DFT results

Task: estimate the rVV10 result for Pt2NiPdSe8 (P-1).
Answer: frequency of the lowest Γ-point optical mode (negative values denote imaginary frequencies) 78.26 cm^-1

Q: What does DFT (PBEsol) give for Sc6IrCo5 (Cmmm)?
A: The frequency of the lowest Γ-point optical mode (negative values denote imaginary frequencies) is 111.8 cm^-1.